{"compound": "amorphous HfO2 with 6.7 OH per nm²", "system": "reaction [C6H6N]* + ZnEt2 → Et* + [C6H6N]ZnEt (ZnEt2 = diethylzinc) at a full inhibitor layer of aniline (bound by aniline + OH* → C6H6N* + H2O; 4.2 per nm²), less one molecule per cell,, 1.19 nm² cell", "method": "ωB97M-V//r2SCAN+rVV10", "remark": "not checked against measurements; one patch of a glass that a learned potential made", "energy of the adsorbed products relative to the separated reactants [eV]": 0.06, "overall energy change of reaction from isolated reactants to isolated products [eV]": 1.23}
{"compound": "amorphous SiO2 with 4.1 OH/nm²", "system": "reaction C10H23OSi* + H* → C10H24OSi at a full inhibitor layer of (dimethylamino)dimethyl(octyl)silane (bound by SiMe2(nOct)(NMe2) + H* → SiC10H23* + C2H7N; 2.8 per nm²), 1.45 nm² supercell", "method": "r2SCAN+rVV10", "remark": "this method missed its lab check on layers' densities and losses; one patch of a glass that a learned potential made; the slab has a lower form", "ΔEr (products adsorbed on the surface) [eV]": 1.83, "overall reaction energy to the desorbed, non-interacting products [eV]": 2.97, "reaction energy for desorption of the gaseous product [eV]": 1.14}
{"compound": "pristine TiN(100)", "system": "reaction [C2H6N]* + Ru(acac)2(CO)2 → [C2H6N]Ru(acac)2(CO)* + CO (Ru(acac)2(CO)2 = bis(acetylacetonato)dicarbonylruthenium) at a full inhibitor layer of bis(dimethylamino)dimethylsilane (bound by SiMe2(NMe2)2 → SiC4H12N* + C2H6N*; 1.1 per nm²), 1.78 nm² supercell", "method": "optB88-vdW//r2SCAN+rVV10", "remark": "not checked against measurements", "overall energy change of reaction from isolated reactants to isolated products [eV]": 1.16}